DFT results

Within r2SCAN meta-GGA, rhombohedral In₂RuFeO₆ in R3 (keeping the Bi₂RuFeO₆ lattice) (remark: doubtful) is found to have a computed Eg of 0.00 eV.